Calculated properties

| Formula | Symmetry | System | Theory | Volume per atom [Å³/atom] |
|---|---|---|---|---|
| Zr₂VRu₃Si₃ | Amm2 | uniaxial strain ε = +4.5% along [001] | SevenNet-0 (machine-learned potential) | 15.4 |